Simulation summary

Calculations on Ag2HgSiS2Te2 (#42) with PET-OMAD-S (machine-learned potential) yield an atomic volume of 26.1 Å³/atom.
Calculations on Au4CuGa (#65) with DFT-PBEsol yield a resistivity ρ at 300 K of 11.1 μΩ·cm.
With DFT-r2SCAN, we obtain for LaZn4Pd (#216) an atomic volume of 17.6 Å³/atom.
Calculations on CaMn2P2 (#164) (under uniaxial strain of -0.75% in the [0001] direction) with DFT-HSE06 (remark: doubtful) yield an elastic strain energy of 0.307 meV/atom and a uniaxial stress (+ tensile, − compressive) of -0.713 GPa.